Q: What does PBE0-D3(BJ) on r2SCAN+rVV10 geometries give for one N2 molecule in SnO2 in the amorphous state (at one cell's bottleneck, in a ring of 6 Sn and 6 O atoms, centred 1.28 Å from the nearest atom of the undisturbed glass, closest contact N to O 2.17 Å) (remark: not checked against measurements; a learned potential made the glass; bonds of the glass change; for the intact gas, which may also react with the glass; a lower path may be missing)?
A: The energy barrier for permeation from the gas phase to the highest saddle point on the most favourable path through the glass is 4.85 eV and the ETS − E_min for diffusion (TS: highest point of the easiest path through the glass, min: lowest-energy site) is 2.80 eV.

Q: What does PBE0-D3(BJ) on r2SCAN+rVV10 geometries give for one Ar atom in Y2Si2O7 in the amorphous state (at one cell's bottleneck, in a ring of 2 Y, 3 Si and 5 O atoms, centred 1.68 Å from the nearest atom of the undisturbed glass, closest contact Ar to O 2.43 Å) (remark: not checked against measurements; a learned potential made the glass)?
A: The energy barrier for permeation from the gas phase to the highest saddle point on the most favourable path through the glass is 2.93 eV and the ETS − E_min for diffusion (TS: highest point of the easiest path through the glass, min: lowest-energy site) is 2.44 eV.

Task: estimate the rev-vdW-DF2 on r2SCAN+rVV10 geometries result for one Ne atom in a-SiOCN containing 11 at.% H (Si40O40N18C10H14 cell) (at one cell's bottleneck, in a ring of 8 Si, 2 C, 1 N and 5 O atoms, centred 2.07 Å from the nearest atom of the undisturbed glass, closest contact Ne to H 2.28 Å) (remark: not checked against measurements; the glass is a bond-switching model).
Answer: energy barrier for permeation from the gas phase to the highest saddle point on the most favourable path through the glass 0.50 eV and ETS − E_min for diffusion (TS: highest point of the easiest path through the glass, min: lowest-energy site) 0.61 eV

Q: What does rev-vdW-DF2 on r2SCAN+rVV10 geometries give for one NH3 molecule in GeS2 in the amorphous state (at one cell's bottleneck, in a ring of 11 Ge and 11 S atoms, centred 2.4 Å from the nearest atom of the undisturbed glass, closest contact H to S 2.24 Å) (remark: not checked against measurements; a learned potential made the glass; the barrier is only a lower bound for its path; a lower path may be missing)?
A: The energy barrier for permeation from the gas phase to the highest saddle point on the most favourable path through the glass is 0.40 eV and the ETS − E_min for diffusion (TS: highest point of the easiest path through the glass, min: lowest-energy site) is 2.13 eV.

Q: What does r2SCAN on r2SCAN+rVV10 geometries give for one H2 molecule in La2Si2O7 in the amorphous state (at one cell's bottleneck, in a ring of 2 La, 4 Si and 6 O atoms, centred 1.79 Å from the nearest atom of the undisturbed glass, closest contact H to O 2.05 Å) (remark: not checked against measurements; a learned potential made the glass; bonds of the glass change)?
A: The energy barrier for permeation from the gas phase to the highest saddle point on the most favourable path through the glass is 0.85 eV and the ETS − E_min for diffusion (TS: highest point of the easiest path through the glass, min: lowest-energy site) is 0.82 eV.

Task: estimate the r2SCAN+rVV10 result for one H2O molecule in LaAlO3 in the amorphous state (at one cell's bottleneck, centred 1.14 Å from the nearest atom of the undisturbed glass, closest contact H to O 1.40 Å) (remark: not checked against measurements; a learned potential made the glass; bonds of the glass change; for the intact gas, which may also react with the glass; the gas reacts beyond the saddle; one of the path's saddles is unconfirmed, so the barrier may be too low; a lower path may be missing).
Answer: energy barrier for permeation from the gas phase to the highest saddle point on the most favourable path through the glass 1.53 eV, ETS − E_min for diffusion (TS: highest point of the easiest path through the glass, min: lowest-energy site) 2.66 eV and ΔE_ZPE for the barrier to permeation 0.10 eV

Q: What does rev-vdW-DF2 on r2SCAN+rVV10 geometries give for one Xe atom in a-Si:H with 10 at.% H (H12Si108 model) (at one cell's bottleneck, in a ring of 12 Si atoms, centred 2.44 Å from the nearest atom of the undisturbed glass, closest contact Xe to Si 2.78 Å) (remark: not checked against measurements; a learned potential made the glass; one of the path's saddles is unconfirmed, so the barrier may be too low; a lower path may be missing)?
A: The energy barrier for permeation from the gas phase to the highest saddle point on the most favourable path through the glass is 5.78 eV and the ETS − E_min for diffusion (TS: highest point of the easiest path through the glass, min: lowest-energy site) is 6.01 eV.

Q: What does rev-vdW-DF2 on r2SCAN+rVV10 geometries give for one He atom in In2O3 in the amorphous state (at one cell's bottleneck, in a ring of 4 In and 4 O atoms, centred 1.68 Å from the nearest atom of the undisturbed glass, closest contact He to O 2.03 Å) (remark: not checked against measurements; a learned potential made the glass; a lower path may be missing)?
A: The energy barrier for permeation from the gas phase to the highest saddle point on the most favourable path through the glass is 2.06 eV and the ETS − E_min for diffusion (TS: highest point of the easiest path through the glass, min: lowest-energy site) is 1.50 eV.

Task: estimate the rev-vdW-DF2 on r2SCAN+rVV10 geometries result for one CO molecule in amorphous GeSe2 (at one cell's bottleneck, centred 2.15 Å from the nearest atom of the undisturbed glass, closest contact C to Se 3.03 Å) (remark: not checked against measurements; a learned potential made the glass).
Answer: energy barrier for permeation from the gas phase to the highest saddle point on the most favourable path through the glass 0.49 eV and ETS − E_min for diffusion (TS: highest point of the easiest path through the glass, min: lowest-energy site) 0.76 eV

Q: What does r2SCAN on r2SCAN+rVV10 geometries give for one NO molecule in porous organosilicate glass (SiCOH) with two methyl groups to three Si (modelled as Si27C18O45H54) (at one cell's bottleneck, centred 2.6 Å from the nearest atom of the undisturbed glass, closest contact N to H 2.72 Å) (remark: not checked against measurements; the glass is a bond-switching model; the search can miss sites where the gas takes an electron or reacts; the top is approximate, as no saddle converged)?
A: The energy barrier for permeation from the gas phase to the highest saddle point on the most favourable path through the glass is -0.03 eV and the ETS − E_min for diffusion (TS: highest point of the easiest path through the glass, min: lowest-energy site) is 0.06 eV.

Task: estimate the PBE0-D3(BJ) on r2SCAN+rVV10 geometries result for one triplet O2 molecule in amorphous MgSiO3 (remark: not checked against measurements; a learned potential made the glass; the search can miss sites where the gas takes an electron or reacts; in some cells a lower path may be missing, or counted from a lower form of the glass, or the gas is partly an ion, which semilocal DFT favours).
Answer: energy barrier for permeation from the gas phase to the highest saddle point on the most favourable path through the glass, median across 5 simulation cells 2.91 eV and 5-cell median of the bottleneck energy on the easiest diffusion path through the glass, relative to the most stable site 2.55 eV

Task: estimate the r2SCAN+rVV10 result for one He atom in amorphous Na2Si2O5 (at one cell's bottleneck, in a ring of 4 Na, 1 Si and 5 O atoms, centred 1.21 Å from the nearest atom of the undisturbed glass, closest contact He to Na 1.92 Å) (remark: not checked against measurements; a learned potential made the glass; bonds of the glass change).
Answer: energy barrier for permeation from the gas phase to the highest saddle point on the most favourable path through the glass 0.58 eV, ETS − E_min for diffusion (TS: highest point of the easiest path through the glass, min: lowest-energy site) 0.61 eV and ΔE_ZPE for the barrier to permeation 0.05 eV

Task: estimate the r2SCAN+rVV10 result for one He atom in CaMgSi2O6 in the amorphous state (at one cell's bottleneck, in a ring of 2 Ca, 1 Mg, 1 Si and 4 O atoms, centred 1.98 Å from the nearest atom of the undisturbed glass, closest contact He to Ca 2.15 Å) (remark: not checked against measurements; a learned potential made the glass).
Answer: energy barrier for permeation from the gas phase to the highest saddle point on the most favourable path through the glass 0.65 eV, ETS − E_min for diffusion (TS: highest point of the easiest path through the glass, min: lowest-energy site) 0.62 eV and ΔE_ZPE for the barrier to permeation 0.07 eV

Task: estimate the PBE0-D3(BJ) on r2SCAN+rVV10 geometries result for one triplet O2 molecule in amorphous TiO2 (at one cell's bottleneck, centred 1.75 Å from the nearest atom of the undisturbed glass, closest contact O to O 2.00 Å) (remark: not checked against measurements; a learned potential made the glass; bonds of the glass change; the search can miss sites where the gas takes an electron or reacts; what the saddle joins is unconfirmed; the gas is partly an ion, which semilocal DFT favours; some of the gas's spin passes to the glass; a lower path may be missing; the top is approximate, as no saddle converged).
Answer: energy barrier for permeation from the gas phase to the highest saddle point on the most favourable path through the glass 3.92 eV and ETS − E_min for diffusion (TS: highest point of the easiest path through the glass, min: lowest-energy site) 2.66 eV

Task: estimate the r2SCAN+rVV10 result for one Kr atom in amorphous MgAl2O4 (remark: not checked against measurements; a learned potential made the glass; in some cells a lower path may be missing, or the top is approximate, as no saddle converged).
Answer: energy barrier for permeation from the gas phase to the highest saddle point on the most favourable path through the glass, median across 5 simulation cells 5.67 eV, ZPE-corrected Ea for permeation (energy maximum on the lowest-barrier route through the amorphous solid, relative to the free gaseous permeant, median of 5 cells) 5.69 eV, 5-cell median of the bottleneck energy on the easiest diffusion path through the glass, relative to the most stable site 4.05 eV and E_top − E_site for diffusion, ZPE included (highest point of the easiest path through the glass above the lowest-energy site, 5-cell median) 4.06 eV

Task: estimate the rev-vdW-DF2 on r2SCAN+rVV10 geometries result for one CH4 molecule in amorphous TiSi2O6 (at one cell's bottleneck, in a ring of 3 Ti, 4 Si and 7 O atoms, centred 2.17 Å from the nearest atom of the undisturbed glass, closest contact H to O 2.09 Å) (remark: not checked against measurements; a learned potential made the glass).
Answer: energy barrier for permeation from the gas phase to the highest saddle point on the most favourable path through the glass 2.03 eV

Q: What does r2SCAN on r2SCAN+rVV10 geometries give for one Ar atom in Hf2Si2O5N2 in the amorphous state (at one cell's bottleneck, in a ring of 1 Hf, 5 Si, 4 N and 2 O atoms, centred 2.06 Å from the nearest atom of the undisturbed glass, closest contact Ar to O 2.43 Å) (remark: not checked against measurements; a learned potential made the glass)?
A: The energy barrier for permeation from the gas phase to the highest saddle point on the most favourable path through the glass is 3.35 eV.

Q: What does r2SCAN+rVV10 give for one N2 molecule in InGaZnO4 in the amorphous state (at one cell's bottleneck, in a ring of 4 Ga, 1 In, 1 Zn and 6 O atoms, centred 1.24 Å from the nearest atom of the undisturbed glass, closest contact N to O 2.04 Å) (remark: not checked against measurements; a learned potential made the glass; bonds of the glass change; a lower path may be missing)?
A: The energy barrier for permeation from the gas phase to the highest saddle point on the most favourable path through the glass is 4.25 eV, the ETS − E_min for diffusion (TS: highest point of the easiest path through the glass, min: lowest-energy site) is 2.75 eV and the ΔE_ZPE for the barrier to permeation is 0.06 eV.

Task: estimate the rev-vdW-DF2 on r2SCAN+rVV10 geometries result for one He atom in As2Se3 in the amorphous state (remark: not checked against measurements; a learned potential made the glass; in some cells a lower path may be missing, or the top is approximate, as no saddle converged).
Answer: energy barrier for permeation from the gas phase to the highest saddle point on the most favourable path through the glass, median across 5 simulation cells 0.48 eV and 5-cell median of the bottleneck energy on the easiest diffusion path through the glass, relative to the most stable site 0.45 eV

Q: What does rev-vdW-DF2 on r2SCAN+rVV10 geometries give for one H2 molecule in GeO2 in the amorphous state (at one cell's bottleneck, in a ring of 9 Ge and 9 O atoms, centred 2 Å from the nearest atom of the undisturbed glass, closest contact H to O 2.09 Å) (remark: not checked against measurements; a learned potential made the glass)?
A: The energy barrier for permeation from the gas phase to the highest saddle point on the most favourable path through the glass is 0.58 eV and the ETS − E_min for diffusion (TS: highest point of the easiest path through the glass, min: lowest-energy site) is 0.74 eV.

Task: estimate the rev-vdW-DF2 on r2SCAN+rVV10 geometries result for one triplet O2 molecule in ZrSiO4 in the amorphous state (at one cell's bottleneck, in a ring of 5 Zr, 4 Si and 9 O atoms, centred 2.01 Å from the nearest atom of the undisturbed glass, closest contact O to O 2.44 Å) (remark: not checked against measurements; a learned potential made the glass; bonds of the glass change; the search can miss sites where the gas takes an electron or reacts).
Answer: energy barrier for permeation from the gas phase to the highest saddle point on the most favourable path through the glass 1.19 eV and ETS − E_min for diffusion (TS: highest point of the easiest path through the glass, min: lowest-energy site) 0.93 eV

Task: estimate the PBE0-D3(BJ) on r2SCAN+rVV10 geometries result for one Kr atom in amorphous Sc2O3 (at one cell's bottleneck, in a ring of 5 Sc and 5 O atoms, centred 1.99 Å from the nearest atom of the undisturbed glass, closest contact Kr to O 2.43 Å) (remark: not checked against measurements; a learned potential made the glass; bonds of the glass change; a lower path may be missing).
Answer: energy barrier for permeation from the gas phase to the highest saddle point on the most favourable path through the glass 5.40 eV and ETS − E_min for diffusion (TS: highest point of the easiest path through the glass, min: lowest-energy site) 2.87 eV

Task: estimate the r2SCAN+rVV10 result for one Cl2 molecule in a-SiO2 (1 OH per 6 Si, Si36O75H6 supercell) (remark: not checked against measurements; the glass is a bond-switching model; in some cells a lower path may be missing, or counted from a lower form of the glass).
Answer: energy barrier for permeation from the gas phase to the highest saddle point on the most favourable path through the glass, median across 5 simulation cells 1.19 eV, ZPE-corrected Ea for permeation (energy maximum on the lowest-barrier route through the amorphous solid, relative to the free gaseous permeant, median of 5 cells) 1.22 eV, 5-cell median of the bottleneck energy on the easiest diffusion path through the glass, relative to the most stable site 1.79 eV and E_top − E_site for diffusion, ZPE included (highest point of the easiest path through the glass above the lowest-energy site, 5-cell median) 1.81 eV

Task: estimate the PBE0-D3(BJ) on r2SCAN+rVV10 geometries result for one N2 molecule in Y2O3 in the amorphous state (remark: not checked against measurements; a learned potential made the glass; in some cells the gas is partly an ion, which semilocal DFT favours, or a lower path may be missing, or one of the path's saddles is unconfirmed, so the barrier may be too low).
Answer: energy barrier for permeation from the gas phase to the highest saddle point on the most favourable path through the glass, median across 5 simulation cells 3.49 eV

Q: What does PBE0-D3(BJ) on r2SCAN+rVV10 geometries give for one CH4 molecule in hydrogenated amorphous silicon carbon nitride (SiCN:H) with 21 at.% H (model composition Si46N32C26H28) (at one cell's bottleneck, in a ring of 9 Si, 4 C and 5 N atoms, centred 1.18 Å from the nearest atom of the undisturbed glass, closest contact H to H 1.65 Å) (remark: not checked against measurements; the glass is a bond-switching model; for the intact gas, which may also react with the glass)?
A: The energy barrier for permeation from the gas phase to the highest saddle point on the most favourable path through the glass is 2.63 eV and the ETS − E_min for diffusion (TS: highest point of the easiest path through the glass, min: lowest-energy site) is 2.55 eV.

Task: estimate the r2SCAN+rVV10 result for one Kr atom in Al2SiO5 in the amorphous state (at one cell's bottleneck, in a ring of 4 Al, 2 Si and 6 O atoms, centred 1.93 Å from the nearest atom of the undisturbed glass, closest contact Kr to O 2.62 Å) (remark: not checked against measurements; a learned potential made the glass; bonds of the glass change; one of the path's saddles is unconfirmed, so the barrier may be too low).
Answer: energy barrier for permeation from the gas phase to the highest saddle point on the most favourable path through the glass 3.16 eV, ETS − E_min for diffusion (TS: highest point of the easiest path through the glass, min: lowest-energy site) 2.64 eV and ΔE_ZPE for the barrier to permeation 0.02 eV

Task: estimate the r2SCAN on r2SCAN+rVV10 geometries result for one CO2 molecule in borosilicate glass (Si30B8O72 model, Si:B = 15:4) (at one cell's bottleneck, in a ring of 8 Si, 2 B and 10 O atoms, centred 1.78 Å from the nearest atom of the undisturbed glass, closest contact C to O 2.39 Å) (remark: not checked against measurements; the glass is a bond-switching model).
Answer: energy barrier for permeation from the gas phase to the highest saddle point on the most favourable path through the glass 1.28 eV

Q: What does rev-vdW-DF2 on r2SCAN+rVV10 geometries give for one Kr atom in Ta2O5 in the amorphous state (at one cell's bottleneck, in a ring of 6 Ta and 6 O atoms, centred 1.97 Å from the nearest atom of the undisturbed glass, closest contact Kr to O 2.75 Å) (remark: not checked against measurements; a learned potential made the glass; bonds of the glass change)?
A: The energy barrier for permeation from the gas phase to the highest saddle point on the most favourable path through the glass is 2.20 eV and the ETS − E_min for diffusion (TS: highest point of the easiest path through the glass, min: lowest-energy site) is 1.93 eV.

Q: What does rev-vdW-DF2 on r2SCAN+rVV10 geometries give for one Kr atom in HfAl2O5 in the amorphous state (at one cell's bottleneck, in a ring of 4 Al, 2 Hf and 6 O atoms, centred 1.54 Å from the nearest atom of the undisturbed glass, closest contact Kr to O 2.54 Å) (remark: not checked against measurements; a learned potential made the glass; bonds of the glass change; a lower path may be missing)?
A: The energy barrier for permeation from the gas phase to the highest saddle point on the most favourable path through the glass is 5.85 eV and the ETS − E_min for diffusion (TS: highest point of the easiest path through the glass, min: lowest-energy site) is 4.37 eV.

Q: What does rev-vdW-DF2 on r2SCAN+rVV10 geometries give for one triplet O2 molecule in amorphous Al3O3N (at one cell's bottleneck, centred 1.4 Å from the nearest atom of the undisturbed glass, closest contact O to Al 1.93 Å) (remark: not checked against measurements; a learned potential made the glass; bonds of the glass change; the search can miss sites where the gas takes an electron or reacts; for the intact gas, which may also react with the glass; the gas reacts beyond the saddle; the gas is partly an ion, which semilocal DFT favours; some of the gas's spin passes to the glass; a lower path may be missing)?
A: The energy barrier for permeation from the gas phase to the highest saddle point on the most favourable path through the glass is 4.72 eV and the ETS − E_min for diffusion (TS: highest point of the easiest path through the glass, min: lowest-energy site) is 3.43 eV.